First-principles data

zinc-blende CdS in F-43m, at 6 GPa by PBEsol => birefringence (extraordinary less ordinary index) 0.000; vs observed: CdS (P63mc) at ambient pressure: size of the birefringence 0.018 (single crystal, at 650 nm)
PbSb2O6 in No. 162 by PBEsol (remark: doubtful: two programs disagree under PBEsol) => birefringence (extraordinary less ordinary index) -0.052